First-principles data

* In2Ga4S9(110) surface (P-4n2): r2SCAN+rVV10 surface energy γ 0.3 J/m²